Calculated properties

[DFT (r2SCAN)] Y3C2 [C2/m]: density = 4.70 g/cm³, energy above competing phases = 37 meV/atom, cohesive energy = 5.91 eV/atom, states at Fermi level = 0.10 per eV per atom
[DFT (r2SCAN)] ThTaN3 [R-3c]: density = 11.54 g/cm³, cohesive energy = 7.34 eV/atom
[r²SCAN+U] Cu2O [C2/m]: density = 6.15 g/cm³, energy above competing phases = 50 meV/atom [expt.: Cu2O (cuprite, Pn-3m): density 6.14 g/cm³ (298 K, specific gravity)]
[r²SCAN+U] Li2PbW2TeO12 [P2/c]: density = 7.25 g/cm³
[r²SCAN+U] CoSc2HfO6 [Ibca]: density = 5.94 g/cm³, energy above competing phases = 15 meV/atom
[r²SCAN+U] manganese(II) fluoride [No. 29]: density = 4.35 g/cm³ [expt.: MnF2 (tetragonal, P42/mnm): density 3980 kg/m³ (298 K)]
[DFT (r2SCAN)] Ca₅Pt₂ICl [No. 140]: density = 4.89 g/cm³, cohesive energy = 3.97 eV/atom, states at Fermi level = 0.192 per eV per atom
[DFT (r2SCAN)] Ba2Zr7O16 [R-3]: density = 5.89 g/cm³, energy above competing phases = 34 meV/atom, cohesive energy = 7.21 eV/atom
[DFT (r2SCAN)] CaRh₄As₂ [No. 136]: density = 8.80 g/cm³, energy above competing phases = 35 meV/atom, cohesive energy = 4.91 eV/atom, states at Fermi level = 0.51 per eV per atom
[r²SCAN+U] Pb₂ZnNi₃O₆ [No. 129]: density = 7.84 g/cm³
[DFT (r2SCAN)] Ag₃CrF₆ [No. 15]: density = 6.00 g/cm³, energy above competing phases = -3 meV/atom, cohesive energy = 3.71 eV/atom
[DFT (r2SCAN)] UFeAs [No. 62]: density = 11.12 g/cm³, energy above competing phases = 229 meV/atom, cohesive energy = 4.91 eV/atom, states at Fermi level = 0.19 per eV per atom